Task: estimate the DFT (PBE) result for TaSbO5 (space group Amm2).
Answer: lattice constant a 3.867 Å, unit-cell edge length b 3.893 Å and unit cell dimension c 13.15 Å

Task: estimate the DFT (PBEsol) result for Al4As3P (space group P-43m).
Answer: lattice constant a 5.622 Å

Q: What does DFT (PBE) give for a zinc atom occupying a sodium lattice site (Zn(Na)) in rhombohedral NaLiTaNbO₆ (space group R3) (1 out of 4)?
A: The lattice constant a is 5.352 Å, the unit cell dimension c is 13.89 Å, the mean dopant-site bond length (CN = 6) is 2.256 Å and the ΔV_atom/V_atom is -1.733 %.

Q: What does DFT (PBEsol) give for a strontium atom occupying a calcium lattice site (Sr(Ca)) in cubic CaScPt₄ (space group F4̄3m) (1 out of 4)?
A: The lattice constant a is 7.533 Å, the mean dopant-site bond length (CN = 16) is 3.192 Å and the ΔV_atom/V_atom is 0.836 %.